formula	system	theory	Ni-Cl separation at the saddle point (bond formed in the reaction) [angstrom]	Ni–Cl distance at the saddle point, shorter of two bonds broken by the reaction [angstrom]	r‡(Ni-Cl), longer of two cleaved bonds [angstrom]	lower bound on ν‡, the imaginary frequency at the saddle point [cm-1]
Ni(111) + 1.2 Cl nm⁻² (terrace)	etch step *NiCl + *Cl → NiCl2(g) (the Ni is an adatom, and takes Cl from the terrace), 0.83 nm² supercell	r²SCAN+rVV10	2.69	2.51	2.51	91